Relaxed structures from a DFT study of Ti substituting for Ni at the coincidence interface of NiAl(110) with two sheets of graphene

They can include metastable forms and reference structures, such as a clean host or a free molecule. Learned potentials proposed many of the starting structures, and made any amorphous part.

A periodic cell (Al54C80Ni54), relaxed in r2SCAN+rVV10 with the first 58 atoms held:
188
Lattice="8.5725 0 0 0 12.1234 0 -4.1205 0 20.717" pbc="T T T"
C -2.242 1.199 15.523
C -0.816 1.199 15.523
C 2.044 1.199 15.521
C 3.47 1.199 15.521
C -2.959 2.412 15.52
C -0.099 2.412 15.523
C 1.327 2.412 15.523
C 4.187 2.412 15.52
C -2.242 3.624 15.518
C -0.817 3.624 15.521
C 2.045 3.624 15.52
C 3.47 3.624 15.517
C -2.959 4.836 15.518
C -0.098 4.836 15.52
C 1.327 4.836 15.518
C 4.188 4.836 15.517
C -2.242 6.049 15.521
C -0.816 6.049 15.519
C 2.044 6.049 15.517
C 3.47 6.049 15.518
C -2.959 7.262 15.518
C -0.098 7.261 15.52
C 1.327 7.261 15.518
C 4.188 7.262 15.517
C -2.242 8.473 15.518
C -0.817 8.473 15.521
C 2.045 8.473 15.52
C 3.47 8.473 15.517
C -2.959 9.685 15.52
C -0.099 9.686 15.523
C 1.327 9.686 15.523
C 4.187 9.686 15.52
C -2.242 10.898 15.523
C -0.816 10.898 15.523
C 2.044 10.899 15.521
C 3.47 10.899 15.521
C -2.96 12.11 15.522
C -0.098 12.11 15.523
C 1.327 12.11 15.521
C 4.188 12.11 15.52
Al -2.02 2.006 19.077
Al 0.838 2.009 19.075
Al 3.696 2.007 19.075
Al -2.019 6.049 19.073
Al 0.839 6.049 19.079
Al 3.695 6.049 19.073
Al -2.02 10.091 19.077
Al 0.838 10.088 19.075
Al 3.696 10.09 19.075
Ni -3.449 4.03 19.255
Ni -0.593 4.028 19.253
Ni 2.267 4.027 19.254
Ni -3.449 8.068 19.255
Ni -0.593 8.07 19.253
Ni 2.267 8.07 19.254
Ni -3.45 12.11 19.255
Ni -0.588 12.11 19.254
Ni 2.263 12.11 19.255
Ni 0.672 2.008 0.474
Ni 3.53 2.009 0.474
Ni 6.387 2.009 0.474
Al 2.101 4.029 0.451
Al 4.958 4.029 0.45
Al 7.816 4.029 0.451
Ni 0.672 6.05 0.474
Ni 3.528 6.05 0.474
Ni 6.388 6.05 0.474
Al 2.101 8.07 0.451
Al 4.958 8.07 0.45
Al 7.816 8.07 0.451
Ni 0.672 10.091 0.474
Ni 3.53 10.091 0.474
Ni 6.387 10.09 0.474
Al 2.101 12.111 0.451
Al 4.958 12.111 0.452
Al 7.815 12.111 0.451
Al 2.101 2.01 2.485
Al 4.958 2.01 2.485
Al 7.815 2.01 2.485
Ni 0.672 4.03 2.467
Ni 3.529 4.03 2.467
Ni 6.387 4.03 2.467
Al 2.1 6.051 2.485
Al 4.958 6.051 2.485
Al 7.816 6.051 2.485
Ni 0.672 8.071 2.467
Ni 3.529 8.071 2.467
Ni 6.387 8.071 2.467
Al 2.101 10.092 2.485
Al 4.958 10.092 2.485
Al 7.815 10.092 2.485
Ni 0.672 12.112 2.467
Ni 3.529 12.112 2.467
Ni 6.387 12.112 2.467
Ni 0.672 2.011 4.515
Ni 3.529 2.011 4.515
Ni 6.387 2.011 4.515
Al -0.757 4.031 4.497
Al 2.101 4.031 4.497
Al 4.958 4.031 4.497
Ni 0.671 6.052 4.515
Ni 3.529 6.052 4.515
Ni 6.387 6.052 4.515
Al -0.757 8.072 4.497
Al 2.101 8.072 4.497
Al 4.958 8.072 4.497
Ni 0.672 10.093 4.515
Ni 3.529 10.093 4.515
Ni 6.387 10.093 4.515
Al -0.757 12.114 4.497
Al 2.1 12.114 4.497
Al 4.958 12.114 4.497
Al -0.757 2.012 6.53
Al 2.1 2.011 6.531
Al 4.958 2.011 6.531
Ni 0.672 4.032 6.508
Ni 3.529 4.032 6.508
Ni 6.386 4.032 6.508
Al -0.757 6.053 6.532
Al 2.101 6.053 6.53
Al 4.958 6.053 6.53
Ni 0.672 8.073 6.508
Ni 3.529 8.073 6.508
Ni 6.386 8.073 6.508
Al -0.757 10.094 6.53
Al 2.1 10.094 6.531
Al 4.958 10.094 6.531
Ni 0.671 12.114 6.508
Ni 3.529 12.114 6.508
Ni 6.387 12.114 6.508
Ni 0.67 2.011 8.444
Ni 3.529 2.013 8.444
Ni 6.388 2.011 8.444
Ni 0.675 6.053 8.445
Ni 3.529 6.053 8.442
Ni 6.383 6.053 8.445
Ni 0.67 10.095 8.444
Ni 3.529 10.092 8.444
Ni 6.388 10.095 8.444
Al -0.757 4.034 8.622
Al 2.101 4.031 8.626
Al 4.958 4.031 8.626
Al -0.757 8.072 8.621
Al 2.1 8.074 8.626
Al 4.958 8.074 8.626
Al -0.757 12.114 8.627
Al 2.102 12.115 8.623
Al 4.957 12.115 8.623
C -2.189 1.18 12.181
C 0.673 1.18 12.181
C 2.098 1.18 12.183
C 4.96 1.18 12.183
C -1.47 2.392 12.181
C -0.046 2.392 12.182
C 2.817 2.391 12.182
C 4.24 2.391 12.182
C -2.188 3.604 12.181
C 0.673 3.604 12.181
C 2.098 3.604 12.18
C 4.959 3.604 12.179
C -1.47 4.816 12.178
C -0.045 4.816 12.179
C 2.816 4.817 12.181
C 4.241 4.817 12.181
C -2.189 6.029 12.178
C 0.674 6.029 12.178
C 2.097 6.029 12.183
C 4.96 6.029 12.182
C -1.47 7.241 12.178
C -0.045 7.241 12.179
C 2.816 7.24 12.181
C 4.241 7.24 12.181
C -2.188 8.454 12.181
C 0.673 8.454 12.181
C 2.098 8.454 12.18
C 4.959 8.454 12.179
C -1.47 9.666 12.181
C -0.046 9.666 12.182
C 2.817 9.666 12.182
C 4.24 9.666 12.182
C -2.189 10.878 12.181
C 0.673 10.878 12.181
C 2.098 10.878 12.184
C 4.96 10.878 12.183
C -1.47 12.09 12.179
C -0.045 12.09 12.18
C 2.816 12.09 12.183
C 4.241 12.09 12.183

A periodic cell (Al54C80Ni53Ti), relaxed in r2SCAN+rVV10 with the first 58 atoms held:
188
Lattice="8.5725 0 0 0 12.1234 0 -4.1205 0 20.717" pbc="T T T"
C -2.242 1.199 15.523
C -0.816 1.199 15.523
C 2.044 1.199 15.521
C 3.47 1.199 15.521
C -2.959 2.412 15.52
C -0.099 2.412 15.523
C 1.327 2.412 15.523
C 4.187 2.412 15.52
C -2.242 3.624 15.518
C -0.817 3.624 15.521
C 2.045 3.624 15.52
C 3.47 3.624 15.517
C -2.959 4.836 15.518
C -0.098 4.836 15.52
C 1.327 4.836 15.518
C 4.188 4.836 15.517
C -2.242 6.049 15.521
C -0.816 6.049 15.519
C 2.044 6.049 15.517
C 3.47 6.049 15.518
C -2.959 7.262 15.518
C -0.098 7.261 15.52
C 1.327 7.261 15.518
C 4.188 7.262 15.517
C -2.242 8.473 15.518
C -0.817 8.473 15.521
C 2.045 8.473 15.52
C 3.47 8.473 15.517
C -2.959 9.685 15.52
C -0.099 9.686 15.523
C 1.327 9.686 15.523
C 4.187 9.686 15.52
C -2.242 10.898 15.523
C -0.816 10.898 15.523
C 2.044 10.899 15.521
C 3.47 10.899 15.521
C -2.96 12.11 15.522
C -0.098 12.11 15.523
C 1.327 12.11 15.521
C 4.188 12.11 15.52
Al -2.02 2.006 19.077
Al 0.838 2.009 19.075
Al 3.696 2.007 19.075
Al -2.019 6.049 19.073
Al 0.839 6.049 19.079
Al 3.695 6.049 19.073
Al -2.02 10.091 19.077
Al 0.838 10.088 19.075
Al 3.696 10.09 19.075
Ni -3.449 4.03 19.255
Ni -0.593 4.028 19.253
Ni 2.267 4.027 19.254
Ni -3.449 8.068 19.255
Ni -0.593 8.07 19.253
Ni 2.267 8.07 19.254
Ni -3.45 12.11 19.255
Ni -0.588 12.11 19.254
Ni 2.263 12.11 19.255
Al 2.103 12.11 0.444
Al 4.959 12.11 0.449
Al 7.815 12.11 0.445
Ni 0.672 2.007 0.469
Ni 3.531 2.007 0.47
Ni 6.387 2.008 0.47
Al 2.101 4.031 0.455
Al 4.959 4.032 0.457
Al 7.817 4.031 0.456
Ni 0.673 6.049 0.494
Ni 3.529 6.048 0.495
Ni 6.389 6.049 0.494
Al 2.101 8.066 0.456
Al 4.958 8.065 0.457
Al 7.817 8.066 0.456
Ni 0.672 10.09 0.469
Ni 3.53 10.089 0.471
Ni 6.387 10.089 0.47
Al 2.1 2.01 2.477
Al 4.96 2.012 2.476
Al 7.819 2.01 2.477
Ni 0.674 4.027 2.478
Ni 3.525 4.032 2.478
Ni 6.394 4.032 2.478
Al 2.097 6.048 2.52
Al 4.96 6.048 2.519
Al 7.822 6.048 2.52
Ni 0.673 8.069 2.478
Ni 3.525 8.065 2.478
Ni 6.394 8.065 2.477
Al 2.1 10.086 2.477
Al 4.96 10.084 2.476
Al 7.819 10.086 2.477
Ni 0.673 12.11 2.451
Ni 3.528 12.11 2.457
Ni 6.391 12.11 2.458
Ni 0.674 2.007 4.501
Ni 3.526 2.003 4.491
Ni 6.395 2.003 4.493
Al -0.747 4.032 4.52
Al 2.096 4.032 4.52
Al 4.961 4.034 4.497
Al -0.748 8.064 4.52
Al 2.095 8.064 4.52
Al 4.961 8.062 4.497
Ni 0.674 10.088 4.5
Ni 3.526 10.092 4.492
Ni 6.395 10.093 4.493
Al -0.751 12.11 4.484
Al 2.099 12.11 4.484
Al 4.96 12.11 4.476
Ni 0.674 6.048 4.593
Ni 3.512 6.048 4.576
Ni 6.409 6.048 4.577
Al -0.756 2.002 6.516
Al 2.106 2.003 6.514
Al 4.961 2.006 6.49
Ni 3.544 4.03 6.505
Ni 6.38 4.031 6.507
Ni 3.544 8.064 6.505
Ni 6.38 8.065 6.507
Al -0.756 10.093 6.516
Al 2.106 10.093 6.514
Al 4.96 10.089 6.491
Ni 0.675 12.109 6.49
Ni 3.536 12.109 6.486
Ni 6.384 12.109 6.486
Ni 0.674 4.032 6.557
Al 4.961 6.048 6.577
Ni 0.674 8.063 6.557
Al -0.72 6.048 6.665
Al 2.072 6.047 6.665
Ni 0.677 1.986 8.434
Ni 3.568 1.972 8.413
Ni 6.353 1.974 8.413
Ni 0.678 10.11 8.434
Ni 3.567 10.123 8.414
Ni 6.353 10.12 8.413
Ni 3.545 6.048 8.532
Ni 6.38 6.047 8.526
Al -0.821 3.93 8.606
Al 2.173 3.933 8.598
Al 4.961 4.009 8.63
Al 4.962 8.086 8.63
Al -0.821 8.165 8.607
Al 2.172 8.162 8.597
Al -0.758 12.109 8.602
Al 2.106 12.11 8.606
Al 4.963 12.109 8.626
Ti 0.676 6.047 9.349
C 1.327 4.864 12.023
C -0.828 6.085 12.033
C 0.604 6.085 11.973
C 1.327 7.306 12.027
C -0.822 3.657 12.129
C 0.604 3.655 12.104
C 3.468 3.659 12.137
C -1.541 4.87 12.096
C 2.754 4.87 12.081
C 5.609 4.872 12.126
C 3.47 6.085 12.092
C 4.892 6.085 12.116
C -1.541 7.301 12.098
C 2.753 7.3 12.083
C 5.609 7.299 12.127
C -0.821 8.513 12.131
C 0.604 8.515 12.108
C 3.467 8.512 12.139
C -1.537 0.023 12.204
C 1.323 0.023 12.199
C 2.748 0.023 12.196
C 5.609 0.023 12.203
C -0.819 1.235 12.196
C 0.604 1.235 12.191
C 3.467 1.236 12.189
C 4.891 1.236 12.196
C -1.538 2.447 12.176
C 1.323 2.446 12.159
C 2.748 2.447 12.159
C 5.61 2.447 12.181
C 4.892 3.659 12.151
C 4.892 8.511 12.154
C -1.538 9.723 12.178
C 1.323 9.724 12.161
C 2.748 9.723 12.162
C 5.61 9.723 12.183
C -0.819 10.935 12.197
C 0.604 10.935 12.192
C 3.466 10.934 12.191
C 4.891 10.934 12.197

A periodic cell (Al54C80Ni53Ti), relaxed in r2SCAN+rVV10 with the first 58 atoms held:
188
Lattice="8.5725 0 0 0 12.1234 0 -4.1205 0 20.717" pbc="T T T"
C -2.242 1.199 15.523
C -0.816 1.199 15.523
C 2.044 1.199 15.521
C 3.47 1.199 15.521
C -2.959 2.412 15.52
C -0.099 2.412 15.523
C 1.327 2.412 15.523
C 4.187 2.412 15.52
C -2.242 3.624 15.518
C -0.817 3.624 15.521
C 2.045 3.624 15.52
C 3.47 3.624 15.517
C -2.959 4.836 15.518
C -0.098 4.836 15.52
C 1.327 4.836 15.518
C 4.188 4.836 15.517
C -2.242 6.049 15.521
C -0.816 6.049 15.519
C 2.044 6.049 15.517
C 3.47 6.049 15.518
C -2.959 7.262 15.518
C -0.098 7.261 15.52
C 1.327 7.261 15.518
C 4.188 7.262 15.517
C -2.242 8.473 15.518
C -0.817 8.473 15.521
C 2.045 8.473 15.52
C 3.47 8.473 15.517
C -2.959 9.685 15.52
C -0.099 9.686 15.523
C 1.327 9.686 15.523
C 4.187 9.686 15.52
C -2.242 10.898 15.523
C -0.816 10.898 15.523
C 2.044 10.899 15.521
C 3.47 10.899 15.521
C -2.96 12.11 15.522
C -0.098 12.11 15.523
C 1.327 12.11 15.521
C 4.188 12.11 15.52
Al -2.02 2.006 19.077
Al 0.838 2.009 19.075
Al 3.696 2.007 19.075
Al -2.019 6.049 19.073
Al 0.839 6.049 19.079
Al 3.695 6.049 19.073
Al -2.02 10.091 19.077
Al 0.838 10.088 19.075
Al 3.696 10.09 19.075
Ni -3.449 4.03 19.255
Ni -0.593 4.028 19.253
Ni 2.267 4.027 19.254
Ni -3.449 8.068 19.255
Ni -0.593 8.07 19.253
Ni 2.267 8.07 19.254
Ni -3.45 12.11 19.255
Ni -0.588 12.11 19.254
Ni 2.263 12.11 19.255
Al 2.099 12.11 0.445
Al 4.958 12.11 0.446
Al 7.814 12.11 0.448
Ni 0.671 2.007 0.47
Ni 3.529 2.007 0.47
Ni 6.386 2.008 0.47
Al 2.1 4.031 0.456
Al 4.957 4.032 0.455
Al 7.815 4.032 0.458
Ni 0.672 6.049 0.495
Ni 3.528 6.049 0.495
Ni 6.386 6.048 0.495
Al 2.1 8.066 0.456
Al 4.957 8.066 0.455
Al 7.815 8.065 0.458
Ni 0.671 10.09 0.47
Ni 3.529 10.09 0.47
Ni 6.386 10.089 0.47
Al 2.101 2.011 2.477
Al 4.955 2.011 2.477
Al 7.814 2.013 2.476
Ni 0.676 4.032 2.478
Ni 3.528 4.028 2.478
Ni 6.38 4.032 2.478
Al 2.104 6.049 2.521
Al 4.952 6.049 2.52
Al 7.814 6.049 2.52
Ni 0.676 8.065 2.478
Ni 3.528 8.07 2.478
Ni 6.38 8.065 2.478
Al 2.101 10.087 2.477
Al 4.955 10.087 2.478
Al 7.814 10.085 2.476
Ni 0.673 12.111 2.457
Ni 3.528 12.111 2.452
Ni 6.383 12.11 2.458
Ni 0.675 2.004 4.492
Ni 3.527 2.008 4.5
Ni 6.379 2.004 4.493
Al -0.76 4.035 4.498
Al 2.106 4.033 4.521
Al 4.949 4.033 4.52
Al -0.76 8.063 4.498
Al 2.106 8.065 4.521
Al 4.948 8.065 4.52
Ni 0.675 10.094 4.492
Ni 3.527 10.09 4.5
Ni 6.379 10.094 4.493
Al -0.759 12.111 4.476
Al 2.102 12.111 4.484
Al 4.953 12.111 4.484
Ni 0.69 6.049 4.577
Ni 3.527 6.049 4.594
Ni 6.364 6.049 4.577
Al -0.759 2.008 6.491
Al 2.096 2.004 6.514
Al 4.957 2.004 6.516
Ni 0.658 4.032 6.506
Ni 6.393 4.032 6.508
Ni 0.658 8.066 6.506
Ni 6.393 8.066 6.508
Al -0.759 10.09 6.491
Al 2.095 10.094 6.514
Al 4.957 10.094 6.516
Ni 0.665 12.111 6.487
Ni 3.526 12.111 6.491
Ni 6.389 12.111 6.486
Ni 3.528 4.034 6.557
Al -0.759 6.049 6.577
Ni 3.527 8.064 6.557
Al 2.13 6.049 6.667
Al 4.921 6.049 6.666
Ni 0.635 1.973 8.415
Ni 3.524 1.987 8.435
Ni 6.42 1.976 8.413
Ni 0.635 10.124 8.414
Ni 3.524 10.111 8.435
Ni 6.42 10.122 8.413
Ni 0.655 6.049 8.534
Ni 6.394 6.05 8.526
Al 2.03 3.935 8.598
Al 5.022 3.932 8.608
Al -0.761 4.01 8.63
Al -0.76 8.088 8.63
Al 2.029 8.163 8.599
Al 5.022 8.166 8.607
Al -0.761 12.111 8.626
Al 2.095 12.111 8.607
Al 4.959 12.111 8.603
Ti 3.524 6.049 9.355
C 2.796 4.838 12.023
C 3.518 6.059 11.976
C 4.95 6.059 12.027
C 2.795 7.279 12.024
C 0.655 3.632 12.138
C 3.519 3.628 12.106
C 4.944 3.631 12.129
C -1.487 4.845 12.125
C 1.369 4.844 12.081
C 5.664 4.843 12.093
C -0.769 6.059 12.114
C 0.653 6.059 12.091
C -1.487 7.272 12.125
C 1.369 7.274 12.083
C 5.664 7.275 12.094
C 0.656 8.485 12.139
C 3.519 8.489 12.107
C 4.944 8.487 12.13
C -0.768 1.21 12.199
C 0.657 1.21 12.192
C 3.519 1.209 12.194
C 4.942 1.209 12.198
C -1.487 2.421 12.182
C 1.375 2.421 12.162
C 2.8 2.42 12.161
C 5.662 2.421 12.179
C -0.769 3.632 12.153
C -0.769 8.485 12.154
C -1.487 9.697 12.183
C 1.375 9.697 12.163
C 2.8 9.697 12.162
C 5.662 9.697 12.18
C -0.768 10.908 12.199
C 0.657 10.908 12.193
C 3.519 10.909 12.194
C 4.943 10.909 12.199
C -1.486 12.12 12.205
C 1.375 12.12 12.2
C 2.8 12.12 12.201
C 5.661 12.12 12.207

A periodic cell (Al54C80Ni53Ti), relaxed in r2SCAN+rVV10 with the first 58 atoms held:
188
Lattice="8.5725 0 0 0 12.1234 0 -4.1205 0 20.717" pbc="T T T"
C -2.242 1.199 15.523
C -0.816 1.199 15.523
C 2.044 1.199 15.521
C 3.47 1.199 15.521
C -2.959 2.412 15.52
C -0.099 2.412 15.523
C 1.327 2.412 15.523
C 4.187 2.412 15.52
C -2.242 3.624 15.518
C -0.817 3.624 15.521
C 2.045 3.624 15.52
C 3.47 3.624 15.517
C -2.959 4.836 15.518
C -0.098 4.836 15.52
C 1.327 4.836 15.518
C 4.188 4.836 15.517
C -2.242 6.049 15.521
C -0.816 6.049 15.519
C 2.044 6.049 15.517
C 3.47 6.049 15.518
C -2.959 7.262 15.518
C -0.098 7.261 15.52
C 1.327 7.261 15.518
C 4.188 7.262 15.517
C -2.242 8.473 15.518
C -0.817 8.473 15.521
C 2.045 8.473 15.52
C 3.47 8.473 15.517
C -2.959 9.685 15.52
C -0.099 9.686 15.523
C 1.327 9.686 15.523
C 4.187 9.686 15.52
C -2.242 10.898 15.523
C -0.816 10.898 15.523
C 2.044 10.899 15.521
C 3.47 10.899 15.521
C -2.96 12.11 15.522
C -0.098 12.11 15.523
C 1.327 12.11 15.521
C 4.188 12.11 15.52
Al -2.02 2.006 19.077
Al 0.838 2.009 19.075
Al 3.696 2.007 19.075
Al -2.019 6.049 19.073
Al 0.839 6.049 19.079
Al 3.695 6.049 19.073
Al -2.02 10.091 19.077
Al 0.838 10.088 19.075
Al 3.696 10.09 19.075
Ni -3.449 4.03 19.255
Ni -0.593 4.028 19.253
Ni 2.267 4.027 19.254
Ni -3.449 8.068 19.255
Ni -0.593 8.07 19.253
Ni 2.267 8.07 19.254
Ni -3.45 12.11 19.255
Ni -0.588 12.11 19.254
Ni 2.263 12.11 19.255
Al 2.1 4.029 0.448
Al 4.959 4.028 0.449
Al 2.101 8.071 0.45
Al 4.959 8.07 0.45
Al 2.101 12.112 0.447
Al 7.814 12.113 0.45
Ni 0.671 2.009 0.474
Ni 3.531 2.009 0.474
Ni 6.387 2.009 0.469
Al 7.814 4.028 0.45
Ni 6.388 6.048 0.475
Ni 0.668 6.051 0.469
Ni 3.533 6.05 0.469
Al 7.815 8.071 0.451
Ni 0.667 10.091 0.47
Ni 3.534 10.091 0.47
Ni 6.387 10.093 0.476
Al 4.959 12.113 0.452
Al 2.1 2.01 2.481
Al 4.961 2.011 2.481
Al 7.812 2.011 2.48
Ni 0.671 4.029 2.461
Ni 3.53 4.03 2.46
Ni 6.387 4.044 2.474
Al 2.101 6.051 2.463
Al 4.96 6.052 2.484
Al 7.814 6.052 2.485
Ni 0.669 8.073 2.468
Ni 3.533 8.072 2.468
Ni 6.387 8.072 2.466
Al 2.1 10.094 2.465
Al 4.96 10.092 2.486
Al 7.813 10.092 2.485
Ni 0.671 12.114 2.461
Ni 3.53 12.115 2.461
Ni 6.387 12.101 2.475
Al -0.751 0.003 4.491
Al 2.1 0.002 4.488
Al 4.953 0.003 4.491
Ni 0.668 2.014 4.509
Ni 3.533 2.013 4.509
Ni 6.387 2.013 4.506
Al -0.752 4.024 4.49
Al 2.101 4.024 4.488
Al 4.953 4.024 4.491
Ni 0.699 6.044 4.48
Ni 3.503 6.044 4.48
Ni 6.387 6.068 4.547
Al -0.742 8.074 4.495
Al 2.101 8.075 4.51
Al 4.943 8.075 4.495
Ni 0.696 10.105 4.481
Ni 3.504 10.106 4.481
Ni 6.387 10.082 4.549
Ni 0.702 0.019 6.521
Ni 3.499 0.019 6.521
Ni 6.386 0.007 6.504
Al -0.755 2.016 6.537
Al 2.1 2.016 6.525
Al 4.956 2.016 6.537
Ni 0.702 4.013 6.521
Ni 3.499 4.013 6.52
Ni 6.387 4.025 6.504
Al -0.681 5.948 6.492
Al 4.883 5.948 6.492
Al 2.101 6.061 6.531
Ni 0.643 8.078 6.54
Ni 3.558 8.078 6.54
Al 2.1 10.094 6.528
Al -0.682 10.206 6.496
Al 4.883 10.207 6.495
Ti 6.386 8.076 6.837
Ni 6.389 6.149 8.417
Ni 6.384 10.01 8.42
Ni 0.694 2.018 8.455
Ni 3.508 2.018 8.454
Ni 6.387 2.02 8.454
Ni 0.652 6.055 8.454
Ni 3.549 6.056 8.453
Ni 0.663 10.109 8.452
Ni 3.54 10.11 8.453
Al -0.759 0.009 8.628
Al 4.959 0.01 8.63
Al -0.757 4.026 8.632
Al 4.958 4.026 8.631
Al 2.101 4.051 8.642
Al 2.101 8.078 8.631
Al 2.1 12.114 8.647
Al -0.6 8.086 8.98
Al 4.801 8.086 8.982
C -0.823 1.186 12.191
C 0.601 1.186 12.188
C 3.463 1.186 12.188
C 4.887 1.186 12.191
C -1.543 2.397 12.19
C 1.32 2.398 12.189
C 2.744 2.398 12.189
C 5.606 2.397 12.19
C -0.824 3.61 12.192
C 0.601 3.61 12.192
C 3.463 3.61 12.193
C 4.887 3.61 12.191
C -1.542 4.822 12.199
C 1.32 4.822 12.199
C 2.744 4.822 12.198
C 5.606 4.822 12.2
C -0.823 6.033 12.208
C 0.601 6.034 12.207
C 3.463 6.034 12.207
C 4.886 6.033 12.206
C -1.542 7.245 12.203
C 1.32 7.246 12.215
C 2.744 7.247 12.214
C 5.606 7.245 12.202
C -0.823 8.46 12.2
C 0.603 8.46 12.212
C 3.461 8.46 12.211
C 4.887 8.46 12.198
C -1.543 9.674 12.201
C 1.32 9.673 12.21
C 2.744 9.673 12.209
C 5.606 9.674 12.201
C -0.823 10.885 12.2
C 0.601 10.884 12.199
C 3.463 10.884 12.199
C 4.887 10.885 12.2
C -1.542 12.097 12.195
C 1.319 12.097 12.191
C 2.744 12.097 12.19
C 5.606 12.097 12.195

A periodic cell (Al54C80Ni53Ti), relaxed in r2SCAN+rVV10 with the first 58 atoms held:
188
Lattice="8.5725 0 0 0 12.1234 0 -4.1205 0 20.717" pbc="T T T"
C -2.242 1.199 15.523
C -0.816 1.199 15.523
C 2.044 1.199 15.521
C 3.47 1.199 15.521
C -2.959 2.412 15.52
C -0.099 2.412 15.523
C 1.327 2.412 15.523
C 4.187 2.412 15.52
C -2.242 3.624 15.518
C -0.817 3.624 15.521
C 2.045 3.624 15.52
C 3.47 3.624 15.517
C -2.959 4.836 15.518
C -0.098 4.836 15.52
C 1.327 4.836 15.518
C 4.188 4.836 15.517
C -2.242 6.049 15.521
C -0.816 6.049 15.519
C 2.044 6.049 15.517
C 3.47 6.049 15.518
C -2.959 7.262 15.518
C -0.098 7.261 15.52
C 1.327 7.261 15.518
C 4.188 7.262 15.517
C -2.242 8.473 15.518
C -0.817 8.473 15.521
C 2.045 8.473 15.52
C 3.47 8.473 15.517
C -2.959 9.685 15.52
C -0.099 9.686 15.523
C 1.327 9.686 15.523
C 4.187 9.686 15.52
C -2.242 10.898 15.523
C -0.816 10.898 15.523
C 2.044 10.899 15.521
C 3.47 10.899 15.521
C -2.96 12.11 15.522
C -0.098 12.11 15.523
C 1.327 12.11 15.521
C 4.188 12.11 15.52
Al -2.02 2.006 19.077
Al 0.838 2.009 19.075
Al 3.696 2.007 19.075
Al -2.019 6.049 19.073
Al 0.839 6.049 19.079
Al 3.695 6.049 19.073
Al -2.02 10.091 19.077
Al 0.838 10.088 19.075
Al 3.696 10.09 19.075
Ni -3.449 4.03 19.255
Ni -0.593 4.028 19.253
Ni 2.267 4.027 19.254
Ni -3.449 8.068 19.255
Ni -0.593 8.07 19.253
Ni 2.267 8.07 19.254
Ni -3.45 12.11 19.255
Ni -0.588 12.11 19.254
Ni 2.263 12.11 19.255
Al 2.097 4.038 0.447
Al 4.953 4.039 0.446
Al 7.813 4.039 0.446
Ni 0.668 2.017 0.47
Ni 3.525 2.018 0.47
Ni 6.382 2.019 0.472
Ni 0.669 6.058 0.47
Ni 3.523 6.058 0.471
Ni 6.384 6.058 0.473
Al 2.097 8.085 0.46
Al 4.953 8.083 0.458
Al 7.812 8.084 0.459
Ni 0.667 10.1 0.502
Ni 3.526 10.1 0.502
Ni 6.383 10.099 0.5
Al 2.097 12.117 0.459
Al 4.954 12.117 0.46
Al 7.811 12.117 0.459
Ni 0.662 0.006 2.483
Ni 3.524 0.006 2.483
Ni 6.379 0.012 2.483
Al 2.093 2.026 2.478
Al 4.949 2.029 2.477
Al 7.809 2.029 2.476
Ni 0.665 4.052 2.458
Ni 3.521 4.053 2.458
Ni 6.379 4.055 2.46
Al 2.093 6.08 2.481
Al 4.948 6.077 2.477
Al 7.811 6.077 2.477
Ni 0.663 8.099 2.485
Ni 3.523 8.098 2.486
Ni 6.379 8.091 2.482
Al 2.093 10.115 2.532
Al 4.955 10.115 2.53
Al 7.803 10.115 2.53
Al -0.773 0.026 4.52
Al 2.089 0.021 4.515
Al 4.951 0.026 4.52
Ni 0.656 2.053 4.495
Ni 3.522 2.054 4.495
Ni 6.376 2.06 4.493
Al -0.765 4.071 4.484
Al 2.089 4.071 4.481
Al 4.944 4.071 4.484
Ni 0.658 6.09 4.5
Ni 3.52 6.09 4.501
Ni 6.376 6.084 4.492
Al -0.772 8.116 4.521
Al 2.088 8.121 4.521
Al 4.95 8.115 4.521
Ni 0.642 10.134 4.594
Ni 3.536 10.134 4.596
Ni 6.374 10.134 4.615
Ni 0.648 0.03 6.528
Ni 3.522 0.033 6.524
Ni 6.371 0.046 6.53
Al -0.771 2.066 6.516
Al 2.084 2.056 6.497
Al 4.943 2.067 6.516
Ni 0.663 4.086 6.488
Ni 3.508 4.086 6.489
Ni 6.374 4.084 6.477
Al -0.772 6.102 6.519
Al 2.084 6.113 6.507
Al 4.945 6.1 6.52
Ni 0.642 8.138 6.535
Ni 3.527 8.137 6.532
Ni 6.372 8.12 6.526
Al 2.085 10.144 6.604
Al -0.812 10.146 6.694
Al 4.982 10.147 6.697
Ni 0.679 2.093 8.417
Ni 3.482 2.099 8.413
Ni 6.373 2.092 8.429
Ni 0.669 6.095 8.425
Ni 3.493 6.09 8.421
Ni 6.373 6.091 8.434
Al -0.747 0.115 8.626
Al 2.082 0.07 8.626
Al 4.902 0.13 8.621
Al -0.772 4.09 8.602
Al 2.081 4.096 8.62
Al 4.941 4.09 8.601
Al -0.761 8.082 8.641
Al 2.082 8.112 8.63
Al 4.916 8.069 8.635
Ni 0.666 10.154 8.567
Ni 3.5 10.154 8.57
Ti 6.32 10.194 9.757
C 5.534 11.496 11.849
C -1.604 9.057 11.879
C 5.534 9.056 11.872
C -0.885 10.276 11.875
C 0.543 10.277 11.928
C 3.387 10.277 11.919
C 4.815 10.276 11.86
C -1.605 11.496 11.857
C -0.886 0.59 11.979
C 0.532 0.584 12.024
C 3.394 0.584 12.018
C 4.814 0.59 11.973
C -0.885 7.84 12.008
C 3.394 7.848 12.045
C 4.813 7.841 12.002
C 1.253 9.064 11.99
C 2.675 9.064 11.985
C 1.253 11.491 11.973
C 2.675 11.491 11.968
C -1.609 1.793 12.071
C 1.25 1.793 12.111
C 2.675 1.793 12.11
C 5.534 1.793 12.07
C -1.609 6.638 12.1
C 1.251 6.639 12.133
C 2.675 6.639 12.132
C 5.535 6.638 12.099
C 0.533 7.849 12.051
C -0.893 3.003 12.154
C 0.532 3.003 12.161
C 3.392 3.003 12.16
C 4.817 3.003 12.153
C -1.612 4.216 12.183
C 1.25 4.216 12.187
C 2.674 4.216 12.186
C 5.536 4.215 12.182
C -0.893 5.428 12.17
C 0.532 5.429 12.174
C 3.392 5.429 12.173
C 4.817 5.429 12.169
